Computed values

antiparallel bilayer of PtSe2 on ZrS2 midway between AbC AcB and AbC BaC stacking, bottom-up stacking notation, uppercase anions, strained into a commensurate 1×1 cell / rev-vdW-DF2 (remark: not checked against measurements; sensitive to the choice of valence shells) / total energy relative to the AbC AcB stacking 21.75 meV per unit cell / van der Waals gap (distance between facing atomic planes) 3.098 Å
α-cristobalite SiO2(101) with 4.9 Q3 silanols (single Si-OH) per nm², reaction O-MoCl4* + BH3 → O-MoHCl3* + BH2Cl (ligand swap with a co-reactant; following O-H* + MoCl5 → O-MoCl4* + HCl; the grafted Mo is bonded to one O of the surface), slab model with a 1.63 nm² lateral cell / transition-state theory on RPBE//r2SCAN+rVV10 (remark: not checked against measurements; the products lie above the transition state) / log10(k/s⁻¹) from the adsorbed state at 400 °C 8.5
a-In–Ga–Zn–O with cation ratio In:Ga:Zn = 3:1:1, O atom (of a hydroxyl; neighbours Ga at 2.04 Å (which has 5 O), In at 2.28 Å (5 O), In at 2.34 Å (6 O); H at 0.979 Å; 0.98 Å from the defect) at interstitial H (charge +1; as a hydroxyl; nearest metals Ga at 2.5 Å, Zn at 2.6 Å, In at 2.7 Å, In at 2.9 Å and In at 3.1 Å), broadening = 1 eV, energy calibrated to expt. ZnO peak / r2SCAN with half a core hole (remark: not checked against measurements; a learned potential made the glass) / O K-edge absorption cross section at the 1st of 2 peaks 1.03 Mb / oxygen K-edge photoabsorption cross section at peak 2 of 2 1.22 Mb
amorphous InGaZnO4 (cooled at 270 K/ps), O atom (neighbours Ga at 1.80 Å (which has 4 O), Zn at 1.94 Å (4 O), In at 2.12 Å (5 O)), defect-free, quenched sample 2, 1 eV broadening, energy scale calibrated to ZnO's measured peak / LAK with a full core hole on r2SCAN geometries (remark: such values missed their lab check; a learned potential made the glass) / X-ray absorption onset E_onset at the O K edge (0.25 Mb criterion) 531.74 eV / intensity-weighted mean energy of the O K-edge absorption (528–548 eV) 538.60 eV / 1st peak energy in O K-XANES (of 4 peaks) 534.1 eV / photon energy of O K-edge absorption peak 2 of 4 537.5 eV / O K-edge photoabsorption peak location (no. 3 of 4) 541.9 eV / O K-edge XAS peak position (4th of 4 peaks) 543.8 eV
formation of CH3CH2CH* and an adsorbed hydrogen atom from CH3CH2CH2* on silicon-terminated C49-type TiSi2(021) (Miller indices for a < c < b) / harmonic transition-state theory on rev-vdW-DF2 (remark: this method missed its lab check on barriers) / log10 of the forward rate constant in s⁻¹ at 200 °C 4.3 / log10 of the forward rate constant in s⁻¹ at 300 °C 5.8 / log10 of the forward rate constant in s⁻¹ at 400 °C 6.8 / base-10 logarithm of the per-site reverse rate constant in s⁻¹ at 300 °C and unit coverages 8.9
diamond cubic elemental silicon, nitrogen–sulfur defect pair (N_i–S_Si), charge state +1, Cs symmetry / PBEsol at r2SCAN's lattice / mean N–Si distance over 3 neighbors of the defect N atom in a 64-site cell with one k-point 1.740 Å / mean S–Si distance over 3 neighbors of the defect S atom in a 64-site cell with one k-point 2.330 Å
substrate-free HfO2 film 5 cation layers thick, cut parallel to the (010) plane of the monoclinic P21/c crystal, before adsorption / HSE06 on r2SCAN+rVV10 geometries (remark: this method missed its lab check; it may have no barrier to the lower form; only metastable; the k-mesh can miss a band edge) / bulk-referenced ionization potential on the side with the higher vacuum level 9.02 eV / bulk-based ionization potential (IP) of the surface with lower E_vac 8.93 eV
bixbyite scandium sesquioxide, hafnium atom occupying a scandium lattice site (Hf_Sc), at the 24d position, 6 × O at ⟨d⟩ = 2.12 Å / HSE (remark: this charge state isn't settled) / d_min(Hf–O), q = +1 2.06 Å / Hf off-site displacement, q = +1 0.01 Å / d_min(Hf–O), q = -1 2.06 Å / Hf off-site displacement, q = -1 0.25 Å